Simulation summary

Compound	Case	Theory	Remark	Result
α-cristobalite SiO₂(101) terminated by 4.9 non-geminal single silanol groups per nm²	reaction O-H* + Si(nPr)(OMe)3 → O-Si(OMe)3* + C3H8 (first ligand exchange), 1.63 nm² simulation cell	rev-vdW-DF2//r2SCAN+rVV10	not checked against measurements	adsorption energy before reaction (negative if bound) -1.05 eV; E_rxn (separated products vs. separated reactants) -1.81 eV; reaction energy ΔE, separated reactants → separated products, at the most favorable site found -1.96 eV; pre-desorption reaction energy, from separated reactants to adsorbed products -1.88 eV; energy cost of desorbing the gaseous product from the surface 0.07 eV
H/Si(111) surface, H-covered everywhere but the reaction site	reaction SiH3CH3(g) → SiH2CH3* + H* (dissociative adsorption) at two neighbouring top atoms (bare Si and bare Si), 1.15 nm² simulation cell	HSE06-D3(BJ)//r2SCAN+rVV10	not checked against measurements	adsorption energy before reaction (negative if bound) -0.40 eV; energy of the product relative to the separated reactants -2.68 eV
hydrogen-terminated Ge(110) surface	reaction GeH4(g) + H* → GeH3* + H2(g) (exchange with a surface group; the molecule's Ge atom gives one of its own H atoms to the leaving group, and takes the surface's) at a surface Ge atom, 1.36 nm² simulation cell	rev-vdW-DF2//r2SCAN+rVV10	not checked against measurements	adsorption energy before reaction (negative if bound) -0.14 eV; E_rxn (separated products vs. separated reactants) -0.40 eV; pre-desorption reaction energy, from separated reactants to adsorbed products -0.45 eV; energy cost of desorbing the gaseous product from the surface 0.04 eV
H-covered Si₀.₅Ge₀.₅(100) surface (2×1, 1 H on each dimer atom)	etch step (*Ge)(*GeH)(*Si)SiF + HF(g) → (*Ge)(*GeH)SiF2 + *SiH (HF breaking the Si-Si back bond), attack on the 2.36 Å bond of Si, initial distances to F, Si, Ge and Ge of 1.61, 2.36, 2.40 and 2.46 Å respectively, 1.22 nm² slab cell	rev-vdW-DF2//r2SCAN+rVV10	not checked against measurements; one random arrangement of the alloy	reactant adsorption energy (negative if bound) -0.35 eV; E(product) − E(separated reactants) -0.85 eV
β-Si₃N₄(0001) with mixed NH₂ (6.0 per nm²) and NH (6.0 per nm²) termination	reaction N-SiH(NMe2)2* + H → N-SiH(NMe2)(NMeCH2)* + H2 (hydrogen abstraction by a radical; following N-H* + SiH(NMe2)3 → N-SiH(NMe2)2* + HNMe2; the grafted Si is bonded to one NH of the surface), 1.50 nm² simulation cell	rev-vdW-DF2//r2SCAN+rVV10	not checked against measurements	adsorption energy before reaction (negative if bound) -0.17 eV; E_rxn (separated products vs. separated reactants) -0.69 eV; pre-desorption reaction energy, from separated reactants to adsorbed products -0.72 eV; energy cost of desorbing the gaseous product from the surface 0.04 eV
otherwise hydrogen-covered (0001̄) face of 4H-SiC with bilayer steps	reaction Si2H6(g) → SiH3* + SiH3* (dissociative adsorption; SiH3 goes to the C atom and SiH3 to the Si atom) at an atom of a step's edge and a top atom bonded to it (bare Si and bare C), 2.62 nm² simulation cell	rev-vdW-DF2//r2SCAN+rVV10	not checked against measurements	adsorption energy before reaction (negative if bound) -0.54 eV; reaction energy for the lowest-energy site found, from separated reactants to product -2.87 eV